Computed values

| Crystal | Space group | Case | Functional | Remark | Result |
|---|---|---|---|---|---|
| Pb₃Ge₅ | No. 156 | - | SevenNet-l3i5 (machine-learned potential) | doubtful: it relaxed to a cell whose proportions differ from the given one's by over 8%; without LO-TO splitting | highest Γ-point phonon frequency 219 cm^-1 |
| fluorite cadmium difluoride | No. 225 | - | r²SCAN | - | energy difference ΔE with respect to the P6222 phase -355.1 meV atom⁻¹ |
| Al₃NSb₂ | No. 156 | on the lattice of Al3NAs2 | revPBE | - | N(E) within ~0.2 eV of EF 0.302 states/eV per atom |
| MnCoPd₆ | No. 123 | - | GGA-PBEsol | - | formation energy -0.06 eV/atom |
| HfTiSi2O8 | Pmmm | -3% biaxial strain in the (010) plane | GLLB-SC | - | conduction-band effective mass 0.91 mₑ |
| Sn₃PtSe₈ | No. 164 | +1.6% biaxial strain in the (0001) plane | rev-vdW-DF2 | - | strain energy 4.323 meV atom⁻¹; average in-plane stress (tensile positive) 1.722 GPa |
| ScIn₂GaN₄ | No. 65 | +1.2% biaxial strain in the (001) plane | GGA-PBE | doubtful | hole effective mass (harmonic mean over directions) 0.459 mₑ |
| V2CN | R-3m | on the lattice of Ti2CN | LDA | - | N(E) within ~0.2 eV of EF 0.610 states/eV per atom; mean Fermi speed 3.270 10⁵ m/s |